DFT (PBE) run on Al2GaIn2Sb5 (Cm, #8) finished: mixing enthalpy with respect to Imm2 In3Al2Sb5 and Imm2 Ga3Al2Sb5 = 3.093 meV atom⁻¹